First-principles data

| Compound | Space group | System | Theory | Remark | E_surf [J m⁻²] |
|---|---|---|---|---|---|
| BiMg2GaO6 | R3 | (10-14) surface | DFT-r2SCAN | may be polar | 1.39 |